Computed values

LAK on r²SCAN geometries run on a-In–Ga–Zn–O with cation ratio In:Ga:Zn = 2:1:1, In atom (neighbours O at 2.08, 2.10, 2.12 and 2.38 Å; nearest metal Ga at 3.13 Å; 1.92 Å from the defect) with the most spin in its sphere at an O vacancy with one H 2.3 Å away (charge 0; as H on metal; the missing O was bonded to 4 In; the metals nearest to the vacant site are In at 1.9 Å, In at 2.3 Å, In at 2.6 Å, In at 2.8 Å and In at 3.5 Å) (remark: a learned potential made the glass; this form is never the stable one in HSE06) finished: s-like net spin within the atom's PAW radius = 0.113 electrons, atomic p spin population (PAW sphere) = 0.093 electrons, local d spin magnetization in the PAW sphere = 0.001 electrons
r2SCAN run on InGaZnO₄ (amorphous, low density, 5.53 g/cm³), In atom (neighbours O at 2.13, 2.17 and 2.17 Å; H at 2.04 Å; nearest metal Ga at 3.35 Å; 2.04 Å from the defect) with the most spin in its sphere at an O vacancy holding one H (charge 0; as H on metal; the missing O was bonded to 4 In; nearest metals In at 2.2 Å, In at 2.3 Å, In at 2.6 Å, In at 2.7 Å and Ga at 3.6 Å) (remark: a learned potential made the glass; this form is never the stable one in HSE06) finished: s-like net spin within the atom's PAW radius = 0.196 electrons, atomic p spin population (PAW sphere) = 0.073 electrons, local d spin magnetization in the PAW sphere = 0.007 electrons
HSE06 on r²SCAN geometries run on amorphous indium gallium oxide with an atomic In:Ga ratio of 1:2, In atom (neighbours O at 2.14, 2.15, 2.20 and 2.22 Å; H at 2.42 Å; nearest metal Ga at 3.02 Å; 2.26 Å from the defect) with the most spin in its sphere at an O vacancy holding one H (charge 0; as H on metal; the missing O was bonded to 1 In and 3 Ga; nearest metals Ga at 1.4 Å, Ga at 2.2 Å, In at 2.3 Å, Ga at 2.7 Å and Ga at 3.3 Å) (remark: a learned potential made the glass; it may ionize in a larger cell; this form is never the stable one in HSE06) finished: s-like net spin within the atom's PAW radius = 0.202 electrons, atomic p spin population (PAW sphere) = 0.068 electrons, local d spin magnetization in the PAW sphere = 0.009 electrons
r2SCAN run on amorphous gallium zinc oxide with an atomic Ga:Zn ratio of 2:1, Ga atom (neighbours O at 1.86, 1.87 and 1.87 Å; nearest metal Ga at 2.75 Å; 1.97 Å from the defect) with the most spin in its sphere at an O vacancy holding one H (charge 0; as H on metal; the missing O was bonded to 3 Ga; nearest metals Ga at 1.7 Å, Ga at 2.0 Å, Ga at 2.0 Å, Zn at 3.5 Å and Ga at 3.5 Å) (remark: a learned potential made the glass; this form is never the stable one in HSE06) finished: s-like net spin within the atom's PAW radius = 0.111 electrons, atomic p spin population (PAW sphere) = 0.096 electrons, local d spin magnetization in the PAW sphere = 0.005 electrons
r2SCAN run on amorphous Ga-Zn oxide (Ga:Zn = 1:5), H atom (neighbours Zn at 1.67 Å (which has 3 O), Zn at 1.74 Å (3 O); nearest O at 2.90 and 2.92 Å) at an O vacancy holding one H (charge 0; as H on metal; the missing O was bonded to 1 Ga and 2 Zn; nearest metals Zn at 1.8 Å, Zn at 2.1 Å, Zn at 2.7 Å, Ga at 2.7 Å and Zn at 2.8 Å) (remark: a learned potential made the glass; this form is never the stable one in HSE06) finished: s-like net spin within the atom's PAW radius = 0.002 electrons
LAK on r²SCAN geometries run on a-In–Ga–Zn–O with cation ratio In:Ga:Zn = 2:3:1, O atom (neighbours Ga at 1.85 Å (which has 3 O), Ga at 1.92 Å (5 O), In at 2.30 Å (5 O); 2.5 Å from the defect) at an O vacancy with one H 2.3 Å away (charge 0; as H on metal; the missing O was bonded to 2 In and 1 Ga; the metals nearest to the vacant site are Ga at 1.7 Å, In at 1.8 Å, In at 2.5 Å, Ga at 2.9 Å and Zn at 3.1 Å) (remark: a learned potential made the glass; this form is never the stable one in HSE06) finished: s-like net spin within the atom's PAW radius = 0.005 electrons, atomic p spin population (PAW sphere) = 0.035 electrons
LAK on r²SCAN geometries run on a-Ga₂O₃, O atom (neighbours Ga at 1.84 Å (which has 5 O), Ga at 1.90 Å (3 O), Ga at 2.04 Å (5 O); 3.22 Å from the defect) at an O vacancy holding one H (charge 0; as H on metal; the missing O was bonded to 3 Ga; nearest metals Ga at 1.9 Å, Ga at 2.1 Å, Ga at 2.3 Å, Ga at 3.1 Å and Ga at 3.1 Å) (remark: a learned potential made the glass; this form is never the stable one in HSE06) finished: s-like net spin within the atom's PAW radius = 0.014 electrons, atomic p spin population (PAW sphere) = 0.067 electrons
LAK on r²SCAN geometries run on amorphous indium zinc oxide with an atomic In:Zn ratio of 2:1, In atom (neighbours O at 2.02, 2.07, 2.10, 2.29 and 2.37 Å; nearest metal Zn at 2.78 Å; 2.72 Å from the defect) at an O vacancy with one H 3.6 Å away (charge 0; as H on metal; the missing O was bonded to 3 In; the metals nearest to the vacant site are In at 2.0 Å, In at 2.0 Å, In at 2.7 Å, In at 3.4 Å and In at 3.5 Å) (remark: a learned potential made the glass; it may ionize in a larger cell; this form is never the stable one in HSE06) finished: s-like net spin within the atom's PAW radius = -0.003 electrons, atomic p spin population (PAW sphere) = 0.000 electrons, local d spin magnetization in the PAW sphere = 0.005 electrons
LAK on r²SCAN geometries run on a-In–Ga–Zn–O with cation ratio In:Ga:Zn = 3:1:1, O atom (neighbours Ga at 1.87 Å (which has 4 O), In at 2.13 Å (5 O), In at 2.20 Å (4 O); 3.24 Å from the defect) at an O vacancy holding one H (charge 0; as H on metal; the missing O was bonded to 2 In and 1 Zn; nearest metals In at 1.9 Å, Zn at 2.0 Å, In at 2.5 Å, Ga at 3.3 Å and In at 3.5 Å) (remark: a learned potential made the glass; it may ionize in a larger cell; this form is never the stable one in HSE06) finished: s-like net spin within the atom's PAW radius = 0.004 electrons, atomic p spin population (PAW sphere) = 0.045 electrons